Simulation summary

At the PBEsol level, chalcopyrite CuGaTe2 (space group I-42d) (+1.5% uniaxial strain along [110]) (remark: without LO-TO splitting) shows a maximum zone-center phonon frequency (no LO-TO splitting) of 204 cm⁻¹.

According to MACE-MPA-0 (machine-learned potential), TiAu2 (space group I4/mmm, no. 139) (remark: without LO-TO splitting) has a maximum zone-center phonon frequency (no LO-TO splitting) of 201 cm⁻¹.

According to PBEsol, WMoSi2 (space group P21/m) (remark: without LO-TO splitting) has a maximum zone-center phonon frequency (no LO-TO splitting) of 464 cm⁻¹.

According to HSE06, Pb3MgSe2Te2 (space group R3m, no. 160) (remark: without LO-TO splitting) has a maximum zone-center phonon frequency (no LO-TO splitting) of 214 cm⁻¹.

At the r²SCAN level, cadmium cyanamide (space group R-3m, no. 166) (+1.5% isotropic strain within the (11-20) plane) (remark: without LO-TO splitting) shows a maximum zone-center phonon frequency (no LO-TO splitting) of 2060 cm⁻¹.

According to HSE06, ScGa2Al2N5 (space group R3m, no. 160) (remark: without LO-TO splitting) has a maximum zone-center phonon frequency (no LO-TO splitting) of 816 cm⁻¹.

According to HSE06, TlMgBiBr6 (space group P312, no. 149) (remark: without LO-TO splitting) has a maximum zone-center phonon frequency (no LO-TO splitting) of 225 cm⁻¹.

According to PET-MAD-S 1.6 (machine-learned potential), D022 TaPd3 (space group I4/mmm, no. 139) (under uniaxial strain of +3.6% in the [100] direction, other dimensions fixed) (remark: without LO-TO splitting) has a maximum zone-center phonon frequency (no LO-TO splitting) of 193 cm⁻¹.

At the PBEsol level, BeZn2S3 (space group Imm2, no. 44) (remark: without LO-TO splitting) shows a maximum zone-center phonon frequency (no LO-TO splitting) of 545 cm⁻¹.

According to PET-OMAD-S (machine-learned potential), rock-salt TiN (space group Fm-3m) (remark: without LO-TO splitting) has a maximum zone-center phonon frequency (no LO-TO splitting) of 533 cm⁻¹.

According to HSE06, diyttrium carbide electride ([11-20], [1-100] shear strain component = +1.5%) (remark: without LO-TO splitting) has a maximum zone-center phonon frequency (no LO-TO splitting) of 402 cm⁻¹.

At the PBEsol level, InAl2BN4 (space group P-42m, no. 111) (pressurized to 2.5 GPa) (remark: without LO-TO splitting) shows a maximum zone-center phonon frequency (no LO-TO splitting) of 740 cm⁻¹.

At the PET-OMat-S (machine-learned potential) level, CaNi2Ga (space group P63/mmc, no. 194) (remark: without LO-TO splitting) shows a maximum zone-center phonon frequency (no LO-TO splitting) of 261 cm⁻¹.

According to vdW-DF3-opt2, ZnBiI (space group Cmcm, no. 63) (remark: without LO-TO splitting) has a maximum zone-center phonon frequency (no LO-TO splitting) of 183 cm⁻¹.

According to MACE-MPA-0 (machine-learned potential), Mo3Co (space group Pm-3n, no. 223) (at the lattice parameters of Mo3Al) (remark: without LO-TO splitting) has a maximum zone-center phonon frequency (no LO-TO splitting) of 204 cm⁻¹.

According to PET-MAD-S 1.6+D3(BJ) (machine-learned potential), LaHCl2 (space group R3m, no. 160) (remark: without LO-TO splitting) has a maximum zone-center phonon frequency (no LO-TO splitting) of 1078 cm⁻¹.

At the EAM (force field) level, TiCu2Al (space group Fm-3m) (-1.5% uniaxial strain along [110]) (remark: without LO-TO splitting) shows a maximum zone-center phonon frequency (no LO-TO splitting) of 259 cm⁻¹.

According to BEEF-vdW, InGaB2Sb4 (space group Amm2, no. 38) (remark: without LO-TO splitting) has a maximum zone-center phonon frequency (no LO-TO splitting) of 483 cm⁻¹.

According to PBEsol, Ir2CuTa (space group Fm-3m, no. 225) (remark: without LO-TO splitting) has a maximum zone-center phonon frequency (no LO-TO splitting) of 197 cm⁻¹.

At the HSE06+D3(BJ) level, ZrSn2S2Se4 (space group P3m1, no. 156) (under uniaxial strain of -2.4% in the [0001] direction) (remark: without LO-TO splitting) shows a maximum zone-center phonon frequency (no LO-TO splitting) of 337 cm⁻¹.

According to PBEsol, PdAlTe4 (space group C2/m, no. 12) (-2.4% isotropic strain within the (001) plane) (remark: without LO-TO splitting) has a maximum zone-center phonon frequency (no LO-TO splitting) of 295 cm⁻¹.

According to PBEsol, Y2PtSi (space group Amm2, no. 38) (remark: without LO-TO splitting) has a maximum zone-center phonon frequency (no LO-TO splitting) of 283 cm⁻¹.

According to r²SCAN, Ir2PdZn3 (space group Cmmm, no. 65) (remark: without LO-TO splitting) has a maximum zone-center phonon frequency (no LO-TO splitting) of 233 cm⁻¹.

According to PET-MAD-S 1.6 (machine-learned potential), Hg5S2Se2Te (space group R3m, no. 160) (remark: without LO-TO splitting) has a maximum zone-center phonon frequency (no LO-TO splitting) of 254 cm⁻¹.

At the r²SCAN level, TiV2 (space group Cmmm, no. 65) (remark: without LO-TO splitting) shows a maximum zone-center phonon frequency (no LO-TO splitting) of 280 cm⁻¹.

According to PBEsol, Ba2BeN2 (space group I4/mmm, no. 139) (remark: without LO-TO splitting) has a maximum zone-center phonon frequency (no LO-TO splitting) of 1179 cm⁻¹.

According to SevenNet-l3i5 (machine-learned potential), Ca2N2S (space group C2/c, no. 15) (under uniaxial strain of +1.6% in the [010] direction) (remark: without LO-TO splitting) has a maximum zone-center phonon frequency (no LO-TO splitting) of 1667 cm⁻¹.

At the PBEsol level, Co3Al2Ge2 (space group Immm, no. 71) (-1% isotropic strain within the (100) plane) (remark: without LO-TO splitting) shows a maximum zone-center phonon frequency (no LO-TO splitting) of 405 cm⁻¹.

According to MACE-MPA-0 (machine-learned potential), A15 trichromium silicide (remark: without LO-TO splitting) has a maximum zone-center phonon frequency (no LO-TO splitting) of 351 cm⁻¹.

At the PBEsol+D3(BJ)+U level, strontium zinc oxide (space group R-3m, no. 166) (pressurized to 12 GPa) (remark: without LO-TO splitting) shows a maximum zone-center phonon frequency (no LO-TO splitting) of 845 cm⁻¹.

At the HSE12s level, In4NPAs2 (space group P-42m) (remark: without LO-TO splitting) shows a maximum zone-center phonon frequency (no LO-TO splitting) of 438 cm⁻¹.

According to PBEsol, Ga3B2As5 (space group Imm2, no. 44) (remark: without LO-TO splitting) has a maximum zone-center phonon frequency (no LO-TO splitting) of 605 cm⁻¹.